## MgZnO2 (Pmc21) with 6.25% of the Mg sites occupied by Nb (1.3×10²¹ cm⁻³), ordered alloy, periodic dopants in charge state q = 0, undoped lattice parameters from r2SCAN, w/o SOC
TASK on r²SCAN geometries results
remark: not checked against measurements
band centre of the minority-spin Nb d states in the conduction band above the VBM: 6.49 eV
lower band edge of the minority-spin Nb d states inside the conduction band, above EV: 6.14 eV
minority-spin Nb d CB-resonance top, E − E_VBM: 7.04 eV
filling of the minority-spin CB level with Nb d character: 0.0 %
fraction on the niobium atom of the minority-spin Nb d level in the conduction band: 59 %